When the point defect Pdᵢ in 2H-WS₂ (in the growth that favours it most, with chemical potentials relative to the elements of -0.04 eV for Pd) is calculated with r2SCAN+rVV10 with HSE06 band edges (remark: a lower state may be missing; not checked against measurements), the E_f(q = 0, EF = E_VBM) is 1.47 eV and the defect formation energy with EF halfway between the VBM and CBM is 1.47 eV.
When the point defect Ptᵢ in monoclinic Ga₂O₃ (in the growth that favours it most, with chemical potentials relative to the elements of 0 eV for Pt) is calculated with r2SCAN with HSE06 band edges (remark: a lower state may be missing; the defect may not keep this charge in a larger cell; an unsure finite-size correction; not checked against measurements), the E_f(q = +6, EF = E_VBM) is -2.57 eV.
When the point defect Mg_Hf in ordered Hf₀.₅Zr₀.₅O₂ (P-1) (an ordered alloy, in the growth that favours it most, with chemical potentials relative to the elements of -4.85 eV for Mg and -9.21 eV for Hf) is calculated with r2SCAN with HSE06 band edges (remark: not checked against measurements), the E_f(q = 0, EF = E_VBM) is 3.33 eV, the E_f(q = -2, EF = E_VBM) is 5.67 eV and the defect formation energy with EF halfway between the VBM and CBM is 0.29 eV.
When the point defect Sr_Al in AlN (in the growth that favours it most, with chemical potentials relative to the elements of -0.75 eV for Sr and -2.23 eV for Al) is calculated with r2SCAN with HSE06 band edges + a polaron self-interaction correction (remark: not converged with the cell's size; not checked against measurements), the E_f(q = 0, EF = E_VBM) is 4.46 eV.
We ran r2SCAN with HSE06 band edges on the point defect Si_F in rhombohedral YOF (in the growth that favours it most, with chemical potentials relative to the elements of -0.03 eV for Si and -5.55 eV for F) (remark: not checked against measurements) and found that its E_f(q = +2, EF = E_VBM) is -1.90 eV, its E_f(q = 0, EF = E_VBM) is 6.46 eV, its E_f(q = -1, EF = E_VBM) is 11.52 eV, its E_f(q = -2, EF = E_VBM) is 16.89 eV and its E_f(q = -3, EF = E_VBM) is 22.46 eV.
We ran r2SCAN with HSE06 band edges on interstitial Au in 3C-SiC (F-43m) (in the growth that favours it most, with chemical potentials relative to the elements of 0 eV for Au) (remark: a lower state may be missing; an unsure finite-size correction; not checked against measurements) and found that its E_f(q = +3, EF = E_VBM) is 8.69 eV.
When Li on Zr's site in monoclinic ZrO2 (P21/c) (in the growth that favours it most, with chemical potentials relative to the elements of -2.71 eV for Li and -9.04 eV for Zr) is calculated with r2SCAN with HSE06 band edges (remark: an unsure finite-size correction; not checked against measurements), the E_f(q = -3, EF = E_VBM) is 9.02 eV and the defect formation energy with EF halfway between the VBM and CBM is 1.21 eV.
When the point defect N_O in B-Ta₂O₅ (C2/c) (on the 8f site with 2 Ta neighbours at a mean 1.92 Å, in the growth that favours it most, with chemical potentials relative to the elements of -1.03 eV for N and -3.55 eV for O) is calculated with r2SCAN with HSE06 band edges (remark: an unsure finite-size correction; not checked against measurements), the E_f(q = +5, EF = E_VBM) is -6.99 eV.
We ran r2SCAN with HSE06 band edges on C on O's site in HfSiO4 (I41/amd) (in the growth that favours it most, with chemical potentials relative to the elements of 0 eV for C and -4.36 eV for O) (remark: an unsure finite-size correction; not checked against measurements) and found that its E_f(q = +6, EF = E_VBM) is -8.20 eV and its E_f(q = +4, EF = E_VBM) is -5.92 eV.
When La on In's site in zinc-blende InSb (F-43m) (in the growth that favours it most, with chemical potentials relative to the elements of -2.61 eV for La and 0 eV for In) is calculated with r2SCAN+rVV10 with HSE06 band edges (remark: an unsure finite-size correction; not checked against measurements), the E_f(q = +2, EF = E_VBM) is 2.43 eV, the E_f(q = 0, EF = E_VBM) is 2.04 eV and the defect formation energy with EF halfway between the VBM and CBM is 2.04 eV.
We ran r2SCAN+rVV10 with HSE06 band edges on interstitial Ru in ZnTe (F-43m) (in the growth that favours it most, with chemical potentials relative to the elements of 0 eV for Ru) (remark: a lower state may be missing; not checked against measurements) and found that its E_f(q = +2, EF = E_VBM) is 1.82 eV, its E_f(q = +1, EF = E_VBM) is 2.16 eV, its E_f(q = 0, EF = E_VBM) is 2.93 eV, its E_f(q = -1, EF = E_VBM) is 5.14 eV, its E_f(q = -2, EF = E_VBM) is 7.13 eV and its E_f(q = -3, EF = E_VBM) is 10.44 eV.
We ran r2SCAN with HSE06 band edges on Cu on Mg's site in MgAl2O4 spinel (Fd-3m) (in the growth that favours it most, with chemical potentials relative to the elements of -0.19 eV for Cu and -4.87 eV for Mg) (remark: not checked against measurements) and found that its E_f(q = +2, EF = E_VBM) is -1.76 eV, its E_f(q = +1, EF = E_VBM) is -1.16 eV, its E_f(q = 0, EF = E_VBM) is 0.50 eV, its E_f(q = -1, EF = E_VBM) is 4.55 eV and its defect formation energy with EF halfway between the VBM and CBM is 0.50 eV.